Task: estimate the r2SCAN+rVV10 result for Rb2Sr2US6 in C2/m.
Answer: Vzz(Rb) -4.18 ×10²¹ V/m², rubidium electric field gradient (EFG) asymmetry parameter 0.44, absolute value of eQV_zz/h at the rubidium nucleus 13.5 MHz, highest Rb NQR frequency 6.96 MHz, Vzz(Sr) 3.44 ×10²¹ V/m² and strontium electric field gradient (EFG) asymmetry parameter 0.06

Q: What does r2SCAN+rVV10 give for C10H12Br4Cl2CuN2O in P-1?
A: The absolute value of eQV_zz/h at the oxygen nucleus is 8.79 MHz and the highest O NQR frequency is 2.40 MHz.